Computed values

MgGeN₂ (R3m, rhombohedral)
functional: GGA-PBE
remark: doubtful
hole mass (harmonic mean over directions): 0.510 m_e

GaAl2N3 (Immm), -0.8% uniaxial strain along [100]
functional: GGA-PBEsol
mean electron effective mass: 0.38 m_e

Ni₉Fe₂Mn (P4/mmm, tetragonal), -0.5% isotropic strain within the (001) plane
functional: MACE-MPA-0 (machine-learned potential)
energy relative to the unstrained cell: 0.508 meV/atom
mean in-plane stress, positive in tension: -1.470 GPa

Cu₃TaTi₂ (P3m1, trigonal)
functional: EAM (force field)
lowest optical phonon at the zone centre (negative if imaginary): 35.46 cm⁻¹

ScGaO3 (P63/mmc), +2.4% biaxial strain in the (11-20) plane
functional: GW (G₀W₀@PBE)
calculated smallest direct gap: 4.486 eV

Zr2MoN3 (P-3m1)
functional: WC
density of states within about 0.2 eV of the Fermi level: 0.512 states/eV per atom

PtMoTe4, sheet
functional: BLYP
density of states within about 0.2 eV of the Fermi level: 0.684 states/eV per atom
spin polarisation near the Fermi level: -5.91 %
largest spin moment on one atom: 0.574 μB

TaGe (F-43m, cubic)
functional: GGA-PBEsol
remark: doubtful: the cell is unstable against strain in DFT
elastic constant C11: 104.9 GPa
elastic constant C12: 93.83 GPa
elastic constant C44: -15.24 GPa

zinc-blende AlP (F-43m), on the lattice of GaP
functional: PBE0@PBE
calculated band gap: 2.9 eV
experiment: unstrained AlP (F-43m): band gap = 2.4 eV (300 K)

SnGeSi₂O₈ (P3, trigonal)
functional: PBE+D3
hole mass (harmonic mean over directions): 2.338 m_e

AlGa₃N₂P₂ (Cmm2, orthorhombic), +1.2% isotropic strain within the (001) plane
functional: MACE-MPA-0 (machine-learned potential)
energy relative to the unstrained cell: 1.498 meV/atom
mean in-plane stress, positive in tension: 1.265 GPa

SnCdO₂ (Pmm2, orthorhombic)
functional: PBE+D3(BJ)
calculated band gap: 0.3 eV

Ca4PdO6 (R-3c)
functional: GGA-PBE
formation energy: -2.3 eV/atom

Ge₂Sc₂Te₅ (P-3m1, trigonal)
functional: HSE06
calculated smallest direct gap: 1.130 eV

W₂TaO₈ (Amm2, orthorhombic), +0.8% axial strain in the [010] direction
functional: GGA-PBEsol
calculated band gap: 0.0 eV

4H-SiC (P6₃mc, hexagonal), +3% axial strain in the [0001] direction
functional: GGA-PBE
static dielectric constant: 11
experiment: unstrained SiC (4H, P63mc): static permittivity = 9.66 (300 K)